Computed values

[r²SCAN+rVV10] CoRh2Se4 in Fd-3m: formation energy per atom = -0.47 eV per atom
[DFT-r2SCAN] BaTh2P2 in I4/mmm, no. 139: formation energy per atom = -1.26 eV per atom
[DFT-r2SCAN] Tm2S3 in R-3, no. 148 (remark: 4f moments left out): net spin moment = 0.00 μB/atom
[r²SCAN+U] NiAlO2(OH) in Cmc21, no. 36: formation energy per atom = -2.02 eV per atom
[learned potential, on a structure that it relaxed and DFT didn't] K4Co3FeO8(001) in P4mm, no. 99: E_ads(H) (MLIP relaxation and energy) = -0.77 eV
[DFT-r2SCAN] Li2SrGe2 in I4/mmm, no. 139: net spin moment = 0.00 μB/atom
[r²SCAN+rVV10] Ba3Ca3TlBi2F in Amm2: calculated electronic band gap = 0.16 eV
[DFT-r2SCAN] SrTa2O6 in P63/mcm, no. 193: calculated electronic band gap = 4.87 eV [measured: SrTa2O6 (phase not stated): band gap = 4.4 eV (powder)]